Crystal & Symmetry & System & Method & Bader charge of the Pd atom (defect charge +1) [e] & Bader charge of the Pd atom (defect charge 0) [e] & Bader charge of the Pd atom (defect charge -1) [e] & Bader charge of the Pd atom (defect charge -3) [e] & Bader charge of the Pd atom (defect charge -4) [e] \\
\hline
ordered Hf$_{0.5}$Zr$_{0.5}$O$_2$ & P2$_1$ & substitutional Pd on the Hf site (Pd$_\text{Hf}$), alloy with an ordered atomic arrangement & r2SCAN & 1.56 & 1.50 & 1.30 & 0.62 & 0.14 \\